Simulation summary

Cu4HfSe4 in I-42m
functional: DFT-HSE06
high-frequency relative permittivity: 7.06
refractive index (RI): 2.66
double refraction: 0.005
normal-incidence reflectivity from ε_∞: 0.205
electronic polarizability volume: 29.7 Å³ per formula unit

Y4Se7S in P1
functional: DFT-r2SCAN
high-frequency relative permittivity: 14.0
phonon contribution to the static permittivity: 30.8
refractive index (RI): 3.75
double refraction: 1.519
normal-incidence reflectivity from ε_∞: 0.335
electronic polarizability volume: 53.3 Å³ per formula unit

Ba2GeSe2S2 in P21/m
functional: r2SCAN and r2SCAN+rVV10
high-frequency relative permittivity: 5.04
phonon contribution to the static permittivity: 6.31
refractive index (RI): 2.25
double refraction: 0.064
normal-incidence reflectivity from ε_∞: 0.147
electronic polarizability volume: 27.8 Å³ per formula unit

Ca2CuF6 in Cmce
functional: r2SCAN and HSE06
high-frequency relative permittivity: 2.21
phonon contribution to the static permittivity: 4.63
refractive index (RI): 1.49
double refraction: 0.018
normal-incidence reflectivity from ε_∞: 0.038
electronic polarizability volume: 7.94 Å³ per formula unit

Sr3CrSbO7 in I4mm
functional: r2SCAN+U and HSE06
high-frequency relative permittivity: 3.83
phonon contribution to the static permittivity: 12.0
refractive index (RI): 1.96
double refraction: 0.000
normal-incidence reflectivity from ε_∞: 0.105
electronic polarizability volume: 18.7 Å³ per formula unit

GaTiF6 in P-1
functional: DFT-HSE06
high-frequency relative permittivity: 2.23
refractive index (RI): 1.49
double refraction: 0.016
normal-incidence reflectivity from ε_∞: 0.039
electronic polarizability volume: 6.97 Å³ per formula unit

Zr2RuPdBi2 in I-42d
functional: DFT-r2SCAN
high-frequency relative permittivity: 19.2
phonon contribution to the static permittivity: 8.26
refractive index (RI): 4.38
double refraction: 0.029
normal-incidence reflectivity from ε_∞: 0.395
electronic polarizability volume: 27.4 Å³ per formula unit

Al10Si2O19 in Pm
functional: DFT-HSE06
high-frequency relative permittivity: 2.59
refractive index (RI): 1.61
double refraction: 0.041
normal-incidence reflectivity from ε_∞: 0.055
electronic polarizability volume: 28.7 Å³ per formula unit

Bi2O2(SeO4) in Ccce
functional: DFT-HSE06
high-frequency relative permittivity: 4.82
refractive index (RI): 2.20
double refraction: 0.050
normal-incidence reflectivity from ε_∞: 0.140
electronic polarizability volume: 16.8 Å³ per formula unit

CuNi(CN)4 in Cmcm
functional: r2SCAN+rVV10 and HSE06
high-frequency relative permittivity: 3.07
phonon contribution to the static permittivity: 1.14
refractive index (RI): 1.75
double refraction: 0.322
normal-incidence reflectivity from ε_∞: 0.075
electronic polarizability volume: 14.1 Å³ per formula unit

half-Heusler HoPtSb
functional: DFT-r2SCAN
high-frequency relative permittivity: 18.1
phonon contribution to the static permittivity: 1.47
refractive index (RI): 4.25
double refraction: 0.000
normal-incidence reflectivity from ε_∞: 0.384
electronic polarizability volume: 14.3 Å³ per formula unit

CaLa2RhO6 in P21/c
functional: PBEsol+U
high-frequency relative permittivity: 6.33
phonon contribution to the static permittivity: 16.1
refractive index (RI): 2.52
double refraction: 0.087
normal-incidence reflectivity from ε_∞: 0.186
electronic polarizability volume: 20.5 Å³ per formula unit

TlTbTe2 in R-3m
functional: DFT-HSE06
high-frequency relative permittivity: 8.74
refractive index (RI): 2.96
double refraction: 0.089
normal-incidence reflectivity from ε_∞: 0.244
electronic polarizability volume: 23.5 Å³ per formula unit

YScO3 in Ibca
functional: DFT-HSE06
high-frequency relative permittivity: 3.75
refractive index (RI): 1.94
double refraction: 0.010
normal-incidence reflectivity from ε_∞: 0.102
electronic polarizability volume: 7.64 Å³ per formula unit

SO3 in P21/c
functional: DFT-HSE06
high-frequency relative permittivity: 2.42
refractive index (RI): 1.55
double refraction: 0.105
normal-incidence reflectivity from ε_∞: 0.047
electronic polarizability volume: 3.89 Å³ per formula unit

Sn(BF4)F in Cc
functional: DFT-HSE06
high-frequency relative permittivity: 2.36
refractive index (RI): 1.54
double refraction: 0.044
normal-incidence reflectivity from ε_∞: 0.045
electronic polarizability volume: 7.30 Å³ per formula unit